Simulation summary

Crystal & System & Method & Remark & Energy of mixing from Mo2S3Te and Mo2Se3Te as such sheets [meV/atom] \\
\hline
ordered MoSeS$_{0.5}$Te$_{0.5}$ & 2D slab & RPBE & doubtful: it includes the strain energy of another functional's geometry & 1.437 \\
ordered MoSe$_{1.25}$S$_{0.25}$Te$_{0.5}$ & 2D slab & PET-OMAD-S (machine-learned potential) & - & 1.951 \\
Mo4SeS5Te2 & sheet & DFT (PBEsol) & - & 2.842 \\